Calculated properties

According to RPBE ΔSCF on r2SCAN+rVV10 geometries, a C atom (bonded to 2 H and 2 C; one of 2 alike) of intact adsorbed tricarbonyl(1,3-cyclohexadiene)ruthenium on Ru(0001)-(2×2) with 0.25 ML of O in hcp sites (coverage 0.99 per nm²) (remark: its lab check passed, but had no case like this) has a core-level C 1s binding energy (from the Fermi level, calibrated to one measured line) of 284.75 eV.